Simulation summary

an O vacancy with added S near the interface of amorphous HfO2 on amorphous In2O3, 5.4 Å into the amorphous HfO2 from interface 1 by HISS (remark: one site in one model; a nearby site is lower; a lower state of another sort isn't counted; a lower structure may be missing; the defect moves or rebonds away from this site; includes a wider rearrangement of the stack; an unsure charge correction; its depth differs with its charge; not checked against measurements) → binding energy (positive if bound) relative to a free S atom (Fermi level at the VBM of amorphous In2O3) 14.24 eV, binding energy (positive if bound) relative to a free S atom (Fermi level at mid-gap of amorphous In2O3) 8.32 eV
O-vacancy–S complex near the interface of SiO2 on the basal polar faces of 4H-SiC, 0.7 Å into the amorphous SiO2 from interface 2, the C face, (000-1), of 4H-SiC against SiO2 by DFT (r2SCAN) (remark: one site in one model; the defect moves or rebonds away from this site; not checked against measurements) → binding energy (positive if bound) relative to a free S atom (charge -2 before and after) 2.73 eV